Simulation summary

crystal & space group & case & functional & remark & result \\
\hline
iridium platinum germanide (IrPt3Ge4) & Pm, no. 6 & neutral Ir-on-Pt antisite (site 2 of 3), 32-atom cell & GGA-PBEsol & - & density of states N(E) averaged over approximately EF ± 0.4 eV 0.258 states/eV per atom \\
Ni-Zn compound Ni7Zn3 & C2/m, no. 12 & Al atom occupying a Ni lattice site (site 2 of 4), 14.3% Al & GGA-PBEsol & - & density of states N(E) averaged over approximately EF ± 0.4 eV 0.878 states/eV per atom; total magnetic moment per cell 0.000 μ_B; maximum spin magnetic moment on a single atom 0.000 μ_B \\
Ga4NAs2Sb & Fmm2, no. 42 & - & GGA-PBEsol & doubtful: the gap is so narrow that the bands may be inverted & CBM effective mass 0.03 m0 \\
(311) L12 FePd3 surface & - & 3.5 Å film & HSE06 & doubtful: the cells may be in different spin or electronic states, so their differences needn't come from the stated change & density of states N(E) averaged over approximately EF ± 0.2 eV 0.360 states/eV per atom; near-EF spin polarization -25.24 %; maximum spin magnetic moment on a single atom 3.727 μ_B \\
Mg2Cd3S3Te2 & R3m, no. 160 & - & GGA-PBEsol & - & bulk modulus B 48 GPa \\
magnesium copper gold germanide (Mg4CuAu2Ge) & C2/m, no. 12 & - & r²SCAN & - & density of states N(E) averaged over approximately EF ± 0.4 eV 0.265 states/eV per atom; formation energy referenced to the R-3m phases of Mg4Au3Ge and Mg4Cu3Ge -6.010 meV per atom \\
BiSbTe2O7 & C2, no. 5 & - & GGA-PBEsol & - & calculated bandgap energy 2.5 eV \\
Nb2GaC MAX phase & P63/mmc, no. 194 & Se atom occupying a C lattice site, 1 in 8 & HISS & - & density of states N(E) averaged over approximately EF ± 0.4 eV 0.372 states/eV per atom \\
Zr2TaNbTe8 & P-3m1 & neutral Nb-on-Zr antisite, 36-atom cell, from the pure elements & r2SCAN+D3(BJ) & - & formation energy E_f 1.7 eV \\
strontium scandium niobium oxide (Sr2ScNbO6) & C2/m, no. 12 & N atom occupying an O lattice site (5-fold site), 1 in 24 & HSE06 & - & calculated E_LUMO − E_HOMO 2.038 eV; total magnetic moment per cell 1 μ_B; maximum spin magnetic moment on a single atom 0.681 μ_B \\
magnesium gallium hafnium oxide (MgGa2HfO6) & R3, no. 146 & - & HSE06 & - & a-axis lattice constant 5.128 Å; c 13.79 Å; mass density 6.952 g/cm^3; mean nearest-neighbour (NN) spacing 1.947 Å; mean interatomic distance between gallium and its 6 nearest neighbouring atoms 2.024 Å \\
Ca-Sc-Ag compound Ca2ScAg3 & P4/mmm, no. 123 & In atom occupying an Ag lattice site (14-fold site), 1 in 12 & PET-OMat-S (machine-learned potential) & - & energy of substitution -0.1 eV \\
CaIn2Te3S & C2 & - & GAM & doubtful: it includes the strain energy of another functional's geometry & formation energy referenced to the I422 phases of CaIn2Te4 and CaIn2S4 31.50 meV per atom \\
iridium germanide (Ir3Ge) & I4/mcm, no. 140 & - & optB86b-vdW & - & calculated bandgap energy 0.0 eV \\
V2Se & P4/nmm & - & TM & doubtful: it includes the strain energy of another functional's geometry & formation energy per atom -0.5 eV/atom \\
hafnium titanium tin sulfide (HfTiSnS6) & - & neutral Ti vacancy defect in a sheet, 36-atom cell, from the pure elements & GGA-PBEsol & - & formation energy E_f 5.9 eV \\